{"compound": "Si-O bond-breaking step in wet etching of low-k SiCOH (modeled by the Si(CH₃)(OH)₂-OSi(OH)₃ cluster) by aqueous HF₂⁻", "system": "3 additional explicit H₂O, etchant at 1 mol L⁻¹, associative reaction path", "method": "r2SCAN-D4/SMD//B3LYP-D4", "remark": "this method missed its lab check", "Gibbs energy of the first intermediate relative to the separated reactants (adduct, 25 °C) [kJ/mol]": 35.5}
{"compound": "amorphous In-Ga-Zn oxide (In:Ga:Zn = 3:2:1)", "system": "O atom (bonded to 1 In, 1 Ga and 2 Zn; to 1 Ga and 2 Zn without the defect; 3.68 Å from the defect) at an O vacancy (charge 0; the missing O was bonded to 1 In, 1 Ga and 2 Zn; nearest metals Ga at 1.7 Å, Zn at 2.0 Å, In at 2.4 Å, Zn at 2.5 Å and Ga at 3.2 Å)", "method": "DFT-r2SCAN", "remark": "not checked against measurements; a learned potential made the glass; with the core hole its sign may differ", "initial-state O 1s binding-energy shift (relative to its element's mean in the defect-free film) [eV]": 0.15, "initial-state O 1s binding-energy shift (relative to the same atom without the defect) [eV]": 0.14}